Calculations on the (101) surface of Nb5Mo4Al (P4/mmm) (9.5 Å film) with DFT (PBEsol) yield a WF of 3.9 eV.